First-principles data

Crystal  Method  Remark  Molar enthalpy of reaction, Δ_rH_m, at 298 K [kJ/mol]
gas-phase reaction HfEt(OMe)3 → HfH(OMe)3 + C2H4  ωB97M(2)//PBE0-D3(BJ)  not checked against measurements  117.7